First-principles data

At the r2SCAN+rVV10 level, the band of the rock of CH3 bonded to Si (the highest in wavenumber of 3 such; 2 modes per cell) at the reacting site after the step O-H* + SiMe3(OEt) → O-SiMe2(OEt)* + CH4 on hydroxylated (101) face of α-cristobalite SiO2 with 4.9 OH nm⁻² present as single silanols (1.6 nm² surface cell) (remark: such values missed their lab check in r2SCAN+rVV10; the product may have lower forms) shows a harmonic frequency ω of the band's lowest-frequency mode of 836 1/cm, a ν̃_harm of the band's highest-wavenumber component of 865 1/cm, a harmonic wavenumber for polarization perpendicular to the surface of 850 1/cm and a band position (harmonic, electric vector parallel to the surface) of 837 1/cm.
According to r2SCAN+rVV10, the band of the antisymmetric deformation of SiH3 bonded to Si (2 modes per cell) at the reacting site after the step SiH3CH3(g) → SiH3* + CH3* (at two bonded surface atoms (bare Si and bare Si)) on (110)-oriented silicon with hydrogen surface termination outside the reaction site (1.3 nm² surface cell) (remark: the product may have lower forms) has a harmonic frequency ω of the band's lowest-frequency mode of 936 1/cm and a ν̃_harm of the band's highest-wavenumber component of 941 1/cm.